Computed values

additional rhodium atom in the amorphous Al2SiO5 matrix, charge +2, mean over cells' lowest sites by r²SCAN (remark: a learned potential made the glass) -> Bader charge of Rh 1.06 e, net spin moment 1 μB
cubic ZrC (Fm-3m), interstitial Rh (Rh_i) diffusion by r²SCAN -> Bader charge of Rh (at the transition state) -0.35 e, magnetic moment of Rh (at the transition state) 0 μB, relaxation volume (at the transition state) 23.5 Å³, shortest Rh-C distance (at the transition state) 1.95 Å, shortest Rh-Zr distance (at the transition state) 2.14 Å
cubic Nb (Im-3m), Rh diffusion via vacancies, on Nb's site, paired with a vacancy of Nb by r²SCAN -> Bader charge of Rh (in the lowest state) -1.60 e, magnetic moment of Rh (in the lowest state) 0 μB, relaxation volume (in the lowest state) -13.3 Å³, shortest Rh-Nb distance (in the lowest state) 2.81 Å
additional rhodium atom in the amorphous Ga2O3 matrix, charge +2, mean over cells by r²SCAN (remark: a learned potential made the glass) -> Bader charge of Rh (at the start of migration) 0.96 e, net spin moment (at the start of migration) 1 μB, distance from Rh to its nearest atom (at the start of migration) 1.94 Å, strain energy of the glass (at the start of migration) 2.88 eV
hexagonal TaSi2 (P6_222), interstitial Rh (Rh_i) diffusion by r²SCAN -> Bader charge of Rh (in the lowest state) -2.57 e, magnetic moment of Rh (in the lowest state) 0 μB, relaxation volume (in the lowest state) 21.2 Å³, shortest Rh-Si distance (in the lowest state) 2.19 Å, shortest Rh-Ta distance (in the lowest state) 2.74 Å
hexagonal HfB2 (P6/mmm), Rh diffusion via vacancies, on Hf's site, paired with a vacancy of Hf by r²SCAN -> Bader charge of Rh (in the lowest state) 0.08 e, magnetic moment of Rh (in the lowest state) 0 μB, relaxation volume (in the lowest state) -5.5 Å³, shortest Rh-B distance (in the lowest state) 2.34 Å, shortest Rh-Hf distance (in the lowest state) 2.97 Å
tetragonal MoSi2 (I4/mmm), Rh diffusion via vacancies, starting from Rh on Si's site and a vacancy of Si, whose lowest pair has Rh moved to Mo's site by r²SCAN -> Bader charge of Rh (at the transition state) -0.71 e, magnetic moment of Rh (at the transition state) 0 μB, relaxation volume (at the transition state) 2.9 Å³, shortest Rh-Si distance (at the transition state) 2.44 Å, shortest Rh-Mo distance (at the transition state) 2.57 Å
W (Pm-3n), Rh migration by the interstitial mechanism by r²SCAN -> Bader charge of Rh (at the transition state) -1.13 e, magnetic moment of Rh (at the transition state) 0 μB, relaxation volume (at the transition state) 21.1 Å³, shortest Rh-W distance (at the transition state) 2.18 Å
additional rhodium atom in the amorphous Ta3N5 matrix, charge -1, mean over cells' lowest sites by r²SCAN (remark: a learned potential made the glass; charge or spin leaves the guest in some cells) -> Bader charge of Rh 0.24 e, net spin moment 0.0 μB
hexagonal MoP (P-6m2), Rh interstitial (Rh_i) by r²SCAN -> Bader charge of Rh -0.91 e, magnetic moment of Rh 0 μB, relaxation volume 20.5 Å³, shortest Rh-P distance 2.12 Å, shortest Rh-Mo distance 2.61 Å
extra rhodium atom in H-free silicon oxycarbide glass containing 9% C, charge +1, mean over cells by r²SCAN (remark: the glass is a bond-switching model) -> Bader charge of Rh (at the start of migration) 0.13 e, net spin moment (at the start of migration) 0.7 μB, distance from Rh to its nearest atom (at the start of migration) 2.15 Å, strain energy of the glass (at the start of migration) 3.13 eV
cubic Ir (Fm-3m), Rh diffusion via vacancies, on Ir's site, paired with a vacancy of Ir by r²SCAN -> Bader charge of Rh (at the transition state) 0.14 e, magnetic moment of Rh (at the transition state) 0 μB, relaxation volume (at the transition state) -2.2 Å³, shortest Rh-Ir distance (at the transition state) 2.69 Å